PET-OMat-S (machine-learned potential) gives AlNiHf4 (P4/mcc) a bulk modulus of 112 GPa. OFR2 gives InPt9Ta2 (P4/mmm) an average DOS within approximately ±0.4 eV of the Fermi level of 0.646 states/eV per atom. HSE06+D3(BJ) gives a nanosheet of ReWS4 (P-1) (1 layer) a calculated band gap of 0.52 eV. SCAN+rVV10 predicts that the (110) surface of CsK2Sb (Fm-3m) (9.1 Å film) (remark: doubtful: it includes the strain energy of another functional's geometry) has a specific surface energy of 0.38 J m-2. AM05 predicts that LuLiSTe (P3m1) has an electron band mass of 0.80 m₀. MS-B86bl predicts that a (010) slab of Ga5Co2La (Immm) (10.2 Å film) (remark: doubtful: it includes the strain energy of another functional's geometry) has a specific surface energy of 1.34 J m-2. r²SCAN-L gives Y3Se2 (R-3c) an average DOS within approximately ±0.2 eV of the Fermi level of 0.788 states/eV per atom. HSE12s gives the (100) surface of Sr2TiO3F2 (P4/nmm) (7.5 Å film) an ionisation energy of 6.84 eV. hybrid DFT (HSE06) predicts that InAuPt2La3Mg2 (Amm2) has an average DOS within approximately ±0.4 eV of the Fermi level of 0.576 states/eV per atom. mTASK predicts that InCuPdZr (F-43m) has an average DOS within approximately ±0.4 eV of the Fermi level of 0.374 states/eV per atom. DFT (r2SCAN) gives La3BiSe2 (P-3m1) a V/N of 31.1 A^3/atom. DFT (r2SCAN) gives a (101) slab of YB4 (P4/mbm) (3.5 Å film) a calculated band gap of 0.00 eV. Measurements on bulk YB4 (tetragonal, P4/mbm) find a band gap of 0 eV (a metal, no gap). DFT (r2SCAN) predicts that InAl2GaBP5 (Cm) has a directionally averaged hole effective mass (harmonic mean) of 0.331 m₀. DFT-LDA gives the (11-20) surface of HfZrAsP (R3m) (5.5 Å film) an average DOS within approximately ±0.2 eV of the Fermi level of 0.510 states/eV per atom. mBEEF predicts that a nanosheet of ZrHf3S4Te4 (Pm) (1 layer) has a WF of 5.21 eV. PET-OMat-S (machine-learned potential) gives SnCdS2 (P-3m1) a V/N of 23.2 A^3/atom. DFT (r2SCAN) gives the neutral hydrogen interstitial in RhLa4O7 (C2/m) (36-atom cell) a maximum displacement of a host atom from its unrelaxed position of 0.317 Å. DFT (PBEsol) gives a (110) slab of Al5PdRh4 (P4/mmm) (4.2 Å film) a specific surface energy of 2.09 J m-2. HSE06+D3(BJ) gives a sheet of Bi2In2Sb2Te9 (Cm) (2 layers) a calculated band gap of 0.50 eV. DFT (r2SCAN) gives indium incorporated on the gallium sublattice in GaRu2Y5 (Fmmm) (1 in 4) an energy of substitution of 0.00 eV. BEEF-vdW predicts that Sn2Ge2Si9C (Cm) (remark: doubtful: it includes the strain energy of another functional's geometry) has an enthalpy of formation of 0.21 eV atom⁻¹. PET-OMat-S (machine-learned potential) predicts that Bi2Ca2KCs (P4mm) has a GH of 7.36 GPa, a Young's modulus (Voigt–Reuss–Hill average) of 19.04 GPa, an elastic constant C11 of 31.21 GPa, an elastic constant C12 of 5.46 GPa, an elastic constant C13 of 10.67 GPa and an elastic constant C33 of 22.93 GPa. r²SCAN+SOC predicts that a neutral vacancy on the gold sublattice in Zn3AuSr (I4mm) (25-atom cell) has an average DOS within approximately ±0.4 eV of the Fermi level of 0.466 states/eV per atom. DFT (PBEsol) gives Fe substituting for B (6-fold site) in MgB4 (Pnma) (1 in 32) (remark: doubtful: the moment doesn't fit the electron count, so bands are partly filled on this k-mesh) a net magnetic moment of the simulation cell (spin only) of 0.552 μ_B and a highest spin moment of any atom of 0.243 μ_B.